First-principles data

crystal, symmetry, case, method, remark, formation energy [eV]
triclinic CsGeBrI2, P1, "neutral antisite iodine on the germanium sublattice, 30-atom cell, chemical potentials of the pure elements", LDA, doubtful: it includes the strain energy of another functional's geometry, 0.89
monoclinic Ga3Al3NAs5, Pm, "neutral antisite nitrogen on the gallium sublattice (site 1 of 3), 24-atom cell, chemical potentials of the pure elements", PET-OMAD-S (machine-learned potential), -, 3.31
Nb2InC MAX phase, P63/mmc, "neutral Nb vacancy, 32-atom cell, from the pure elements", MACE-MPA-0 (machine-learned potential), -, 3.38
trigonal CdHgSTe, P3m1, "neutral antisite cadmium on the tellurium sublattice (site 3 of 3), 36-atom cell, chemical potentials of the pure elements", PBEsol+D3(BJ), doubtful: it includes the strain energy of another functional's geometry, 2.87
ThCr2Si2-type SrCo2Si2, -, "neutral missing cobalt atom, 25-atom cell, chemical potentials of the pure elements", HSE06, doubtful: it includes the strain energy of another functional's geometry, 1.04
In5Al3P7As, R3m, "neutral As-on-P antisite (site 2 of 7), 64-atom cell, from the pure elements", PBEsol, -, 0.22
monoclinic Y6Sb5Se, C2/m, "neutral missing yttrium atom (site 2 of 2), 36-atom cell, chemical potentials of the pure elements", LDA, doubtful: it includes the strain energy of another functional's geometry, 3.99
tetragonal Ba2RhIr3Sn4, P-4m2, "neutral missing barium atom, 30-atom cell, chemical potentials of the pure elements", r²SCAN, -, 3.58
RuPtNiAl3, P4mm, "neutral Ni-on-Pt antisite, 24-atom cell, from the pure elements", r²SCAN, -, 0.84
tetragonal Sc3ZrSn2, P-4m2, "neutral antisite scandium on the zirconium sublattice, 24-atom cell, chemical potentials of the pure elements", PBEsol, -, -0.16
monoclinic HfGe2SiO8, Pm, "neutral missing silicon atom, 48-atom cell, chemical potentials of the pure elements", r²SCAN, -, 13.65
tetragonal La2AsTe, P4/mmm, "neutral antisite tellurium on the arsenic sublattice, 32-atom cell, chemical potentials of the pure elements", PBEsol, doubtful, -0.30
LaBSiO5 stillwellite, P31, "neutral missing oxygen atom (site 3 of 5), 24-atom cell, chemical potentials of the pure elements", r²SCAN, -, 6.16
tetragonal ScZn2Ga, P4/mmm, "neutral missing gallium atom, 32-atom cell, chemical potentials of the pure elements", LDA, doubtful: it includes the strain energy of another functional's geometry, 1.99
hexagonal Hf4InGeN2, P-6m2, "neutral missing indium atom, 32-atom cell, chemical potentials of the pure elements", PBEsol, -, 2.52
monoclinic Sn6Ge3Si, Cm, "neutral missing tin atom (site 3 of 6), 30-atom cell, chemical potentials of the pure elements", BLYP, doubtful: it includes the strain energy of another functional's geometry, -0.25